Relaxed structures from a DFT study of COOH adsorbed on Al-terminated NiAl(100)

They can include metastable forms and reference structures, such as a clean host or a free molecule. Learned potentials proposed many of the starting structures, and made any amorphous part.

A slab (Al48CHNi36O2), relaxed in rev-vdW-DF2 with the first 48 atoms held:
88
Lattice="10.3862 0 0 -3.9947 9.5872 0 0 0 25" pbc="T T F"
Al 1.997 0.4 6
Al 5.992 1.198 6
Al -0.399 1.997 6
Al 3.595 2.796 6
Al 7.59 3.595 6
Al 1.198 4.394 6
Al 5.193 5.193 6
Al -1.198 5.992 6
Al 2.796 6.791 6
Al 6.791 7.59 6
Al 0.399 8.389 6
Al 4.394 9.188 6
Ni 0 0 7.44
Ni 3.995 0.799 7.44
Ni 7.989 1.598 7.44
Ni 1.598 2.397 7.44
Ni 5.593 3.196 7.44
Ni -0.799 3.995 7.44
Ni 3.196 4.794 7.44
Ni 7.19 5.593 7.44
Ni 0.799 6.392 7.44
Ni 4.794 7.19 7.44
Ni -1.598 7.989 7.44
Ni 2.397 8.788 7.44
Al 1.997 0.4 8.881
Al 5.992 1.198 8.881
Al -0.399 1.997 8.881
Al 3.595 2.796 8.881
Al 7.59 3.595 8.881
Al 1.198 4.394 8.881
Al 5.193 5.193 8.881
Al -1.198 5.992 8.881
Al 2.796 6.791 8.881
Al 6.791 7.59 8.881
Al 0.399 8.389 8.881
Al 4.394 9.188 8.881
Ni 0 0 10.321
Ni 3.995 0.799 10.321
Ni 7.989 1.598 10.321
Ni 1.598 2.397 10.321
Ni 5.593 3.196 10.321
Ni -0.799 3.995 10.321
Ni 3.196 4.794 10.321
Ni 7.19 5.593 10.321
Ni 0.799 6.392 10.321
Ni 4.794 7.19 10.321
Ni -1.598 7.989 10.321
Ni 2.397 8.788 10.321
Al 2.006 0.412 11.771
Al 5.996 1.2 11.776
Al -0.372 2.005 11.767
Al 3.592 2.791 11.765
Al 7.595 3.594 11.778
Al 1.198 4.399 11.776
Al 5.202 5.206 11.763
Al -1.23 5.981 11.769
Al 2.793 6.795 11.778
Al 6.777 7.57 11.776
Al 0.396 8.417 11.767
Al 4.397 9.154 11.769
Ni 8.052 1.551 13.178
Ni 5.553 3.231 13.231
Ni 3.245 4.77 13.232
Ni 0.732 6.432 13.179
Ni -1.62 7.998 13.209
Ni -3.978 9.57 13.209
Ni 4.012 0.835 13.301
Ni 1.625 2.426 13.302
Ni -0.782 3.993 13.284
Ni 7.164 5.556 13.336
Ni 4.77 7.152 13.336
Ni 2.388 8.802 13.283
Al 1.988 0.386 14.615
Al 6.05 1.24 14.607
Al -0.376 1.977 14.614
Al 7.602 3.514 14.593
Al 1.215 4.464 14.608
Al -1.212 6.005 14.62
Al 2.717 6.771 14.593
Al 6.801 7.604 14.621
Al 0.372 8.403 14.614
Al 4.411 9.181 14.62
Al 3.583 2.777 14.687
Al 5.193 5.192 14.678
C 4.12 3.573 16.493
O 4.832 4.645 16.457
O 3.823 3.116 17.703
H 4.225 3.715 18.375

A slab (Al48CHNi36O2), relaxed in rev-vdW-DF2 with the first 48 atoms held:
88
Lattice="10.3862 0 0 -3.9947 9.5872 0 0 0 25" pbc="T T F"
Al 1.997 0.4 6
Al 5.992 1.198 6
Al -0.399 1.997 6
Al 3.595 2.796 6
Al 7.59 3.595 6
Al 1.198 4.394 6
Al 5.193 5.193 6
Al -1.198 5.992 6
Al 2.796 6.791 6
Al 6.791 7.59 6
Al 0.399 8.389 6
Al 4.394 9.188 6
Ni 0 0 7.44
Ni 3.995 0.799 7.44
Ni 7.989 1.598 7.44
Ni 1.598 2.397 7.44
Ni 5.593 3.196 7.44
Ni -0.799 3.995 7.44
Ni 3.196 4.794 7.44
Ni 7.19 5.593 7.44
Ni 0.799 6.392 7.44
Ni 4.794 7.19 7.44
Ni -1.598 7.989 7.44
Ni 2.397 8.788 7.44
Al 1.997 0.4 8.881
Al 5.992 1.198 8.881
Al -0.399 1.997 8.881
Al 3.595 2.796 8.881
Al 7.59 3.595 8.881
Al 1.198 4.394 8.881
Al 5.193 5.193 8.881
Al -1.198 5.992 8.881
Al 2.796 6.791 8.881
Al 6.791 7.59 8.881
Al 0.399 8.389 8.881
Al 4.394 9.188 8.881
Ni 0 0 10.321
Ni 3.995 0.799 10.321
Ni 7.989 1.598 10.321
Ni 1.598 2.397 10.321
Ni 5.593 3.196 10.321
Ni -0.799 3.995 10.321
Ni 3.196 4.794 10.321
Ni 7.19 5.593 10.321
Ni 0.799 6.392 10.321
Ni 4.794 7.19 10.321
Ni -1.598 7.989 10.321
Ni 2.397 8.788 10.321
Al -1.178 5.978 11.742
Al 6.778 7.599 11.738
Al 1.999 0.413 11.768
Al 6.004 1.191 11.772
Al -0.396 2 11.792
Al 3.575 2.81 11.77
Al 7.588 3.584 11.768
Al 1.205 4.39 11.799
Al 5.181 5.186 11.768
Al 2.795 6.786 11.792
Al 0.409 8.395 11.768
Al 4.388 9.192 11.784
Ni 4.017 0.843 13.229
Ni 5.56 3.158 13.229
Ni 7.215 5.62 13.152
Ni 4.814 7.182 13.232
Ni -1.614 7.957 13.152
Ni -3.979 9.572 13.232
Ni 7.975 1.603 13.318
Ni -0.828 4.002 13.255
Ni 0.781 6.415 13.255
Ni 2.386 8.799 13.319
Ni 1.617 2.385 13.355
Ni 3.214 4.781 13.356
Al 2.018 0.328 14.591
Al -0.404 1.989 14.633
Al 7.549 3.645 14.603
Al 1.158 4.421 14.629
Al 5.267 5.202 14.591
Al -1.221 6.007 14.61
Al 2.802 6.799 14.632
Al 6.812 7.576 14.607
Al 0.337 8.408 14.603
Al 4.432 9.162 14.625
Al 6.013 1.185 14.682
Al 3.595 2.796 14.675
C 5.213 1.716 16.487
O 4.142 2.43 16.454
O 5.667 1.41 17.697
H 5.065 1.809 18.369

A slab (Al48CHNi36O2), relaxed in rev-vdW-DF2 with the first 48 atoms held:
88
Lattice="10.3862 0 0 -3.9947 9.5872 0 0 0 25" pbc="T T F"
Al 1.997 0.4 6
Al 5.992 1.198 6
Al -0.399 1.997 6
Al 3.595 2.796 6
Al 7.59 3.595 6
Al 1.198 4.394 6
Al 5.193 5.193 6
Al -1.198 5.992 6
Al 2.796 6.791 6
Al 6.791 7.59 6
Al 0.399 8.389 6
Al 4.394 9.188 6
Ni 0 0 7.44
Ni 3.995 0.799 7.44
Ni 7.989 1.598 7.44
Ni 1.598 2.397 7.44
Ni 5.593 3.196 7.44
Ni -0.799 3.995 7.44
Ni 3.196 4.794 7.44
Ni 7.19 5.593 7.44
Ni 0.799 6.392 7.44
Ni 4.794 7.19 7.44
Ni -1.598 7.989 7.44
Ni 2.397 8.788 7.44
Al 1.997 0.4 8.881
Al 5.992 1.198 8.881
Al -0.399 1.997 8.881
Al 3.595 2.796 8.881
Al 7.59 3.595 8.881
Al 1.198 4.394 8.881
Al 5.193 5.193 8.881
Al -1.198 5.992 8.881
Al 2.796 6.791 8.881
Al 6.791 7.59 8.881
Al 0.399 8.389 8.881
Al 4.394 9.188 8.881
Ni 0 0 10.321
Ni 3.995 0.799 10.321
Ni 7.989 1.598 10.321
Ni 1.598 2.397 10.321
Ni 5.593 3.196 10.321
Ni -0.799 3.995 10.321
Ni 3.196 4.794 10.321
Ni 7.19 5.593 10.321
Ni 0.799 6.392 10.321
Ni 4.794 7.19 10.321
Ni -1.598 7.989 10.321
Ni 2.397 8.788 10.321
Al 1.979 0.378 11.784
Al 5.98 1.226 11.793
Al -0.401 1.969 11.775
Al 3.607 2.823 11.786
Al 7.597 3.571 11.788
Al 1.225 4.407 11.777
Al 5.203 5.163 11.758
Al -1.172 5.994 11.79
Al 2.752 6.784 11.762
Al 6.824 7.59 11.755
Al 0.371 8.388 11.794
Al 4.383 9.231 11.759
Ni 4.771 7.207 12.976
Ni 3.932 0.839 13.226
Ni 1.605 2.388 13.221
Ni -0.735 3.95 13.181
Ni 7.2 5.585 13.209
Ni 2.397 8.79 13.2
Ni 7.978 1.583 13.344
Ni 3.252 4.872 13.326
Ni 6.343 9.51 13.31
Ni 5.627 3.239 13.382
Ni 0.811 6.409 13.358
Ni -1.623 7.943 13.379
Al 1.959 0.4 14.631
Al 5.947 1.171 14.626
Al -0.374 1.978 14.62
Al 3.579 2.827 14.627
Al 7.667 3.622 14.644
Al 1.223 4.372 14.615
Al 5.224 5.291 14.637
Al -1.196 5.911 14.641
Al 6.71 7.529 14.621
Al 0.408 8.445 14.626
Al 2.829 6.849 14.686
Al 4.358 9.143 14.686
O 5.549 6.697 15.854
C 4.219 7.565 16.036
O 3.942 7.604 17.382
H 4.577 8.188 17.841
